DFT results

1. C₁₂H₈Hg₂I₄N₆ (P-1, No. 2), (11-1) surface plane, top layer H (out of CH₃), then CH₂ (out of CH₃) and 2 C, from the bulk band edges: r²SCAN+rVV10 ionization energy 5.92 eV
2. thortveitite-type In₂Ge₂O₇, (010) surface plane, top layer In, then 2 O, from the bulk band edges: DFT-r2SCAN ionization energy 7.58 eV
3. ErSF (P4/nmm, No. 129), (100) surface plane, top layer ErSF, then ErSF, from the bulk band edges: DFT-HSE06 (remark: 4f levels left out) ionization energy 6.15 eV
4. InOF (Fddd), (001) surface, ending in half a plane of F over O, from the bulk band edges: DFT-HSE06 ionization energy 9.32 eV